Calculated properties

CoP4 (Immm), at 6 GPa / GGA-PBEsol / d_max from Co to its first coordination shell 2.299 Å / volume strain εV -9.015 %